Compound; Symmetry; Functional; Bulk modulus [GPa]
InGaS2; R3m; PET-OMat-S+D3(BJ) (machine-learned potential); 33
AgInW2O8; P2; PET-OMAD-S+D3(BJ) (machine-learned potential); 138